DFT results

Q: What does r²SCAN+rVV10 give for a Ga3BSe6(10-13) slab (P31m, No. 157)?
A: The surface energy is 0.31 J/m².

Task: estimate the DFT-r2SCAN result for Sr2BiVO6 (Cmc21, No. 36).
Answer: net magnetic moment 0.00 μB per atom

Task: estimate the r²SCAN+rVV10 result for a Cs3Li2MgPSeS(010) slab (Pmn21, No. 31).
Answer: semilocal electron affinity -0.34 eV and semilocal ionisation energy 1.56 eV

Task: estimate the DFT-HSE06 result for ZnWN2 (P63mc, No. 186).
Answer: calculated band gap 0.39 eV

Q: What does DFT-r2SCAN give for CsSc2W6Si6N18 (C2/m, No. 12)?
A: The Young's modulus is 113 GPa.

Task: estimate the a learned potential, on a structure that the potential relaxed and DFT didn't result for ZrGaBi (P4/nmm).
Answer: volume by a learned potential, on a structure that it relaxed and DFT didn't 22.46 Å³ per atom, formation energy by a learned potential, on a structure that it relaxed and DFT didn't -0.348 eV per atom and energy above rivals by a learned potential, on a structure that it relaxed and DFT didn't 150 meV per atom

Task: estimate the r²SCAN+U result for Mg8V15O29(BO3) (P1).
Answer: volume 10.7 Å³ per atom

Task: estimate the r²SCAN+rVV10 result for Rb2Bi2Hf3S10 (P42/m).
Answer: volume 29.9 Å³ per atom